Q: What does r²SCAN give for inverse Heusler Mn₂CoSi (space group No. 216)?
A: The density is 7.29 g cm⁻³, the energy above the convex hull of competing phases is 72 meV/atom, the cohesive energy is 4.27 eV atom⁻¹ and the electronic DOS g(EF) is 0.45 per eV per atom.

Task: estimate the r2SCAN+rVV10 result for MgAlTe2I (space group I-42d).
Answer: formation energy per atom -0.81 eV atom⁻¹